Computed values

Compound, Symmetry, System, Theory, Result
AlB2-type ScB2, -, -, DFT (PBEsol), D(E) averaged from about 0.4 eV below to about 0.4 eV above E_F 0.287 states/eV per atom
WC-type NbN, No. 187, "W atom occupying a Nb lattice site (W_Nb), 1 in 18", DFT (r2SCAN), D(E) averaged from about 0.4 eV below to about 0.4 eV above E_F 0.081 states/eV per atom
CuInSnO4, No. 74, -, rSCAN, D(E) averaged from about 0.4 eV below to about 0.4 eV above E_F 0.186 states/eV per atom; spin polarization near the Fermi level -64.75 %; maximum local spin moment 0.257 μ_B
NbWS4, -, "neutral S vacancy defect (Vac_S) (next to 2 Nb and 1 W) in a sheet, 36-atom cell", DFT (PBEsol), D(E) averaged from about 0.4 eV below to about 0.4 eV above E_F 0.445 states/eV per atom